{"compound": "IrRuCo2Ni4Al8", "space_group": "Fmm2", "method": "DFT-PBEsol", "remark": "doubtful: the average over energy may be far from the value at the Fermi level itself, and can even change the other way", "density of states within about 0.4 eV of the Fermi level [states/eV per atom]": 0.474}